Within r2SCAN+rVV10, orthorhombic Cs2AuBrF8 (space group Immm, #71) is found to have a bulk modulus B$_0$ of 27 GPa.